compound  symmetry  theory  remark  energy relative to the composition-weighted average of InGa₃Sb₄ and InAl₃Sb₄ in their Pmm2 forms [meV atom⁻¹]
InAlGa₂Sb₄  Pmm2  PBE+D3(BJ)  doubtful: it includes the strain energy of another functional's geometry  3.251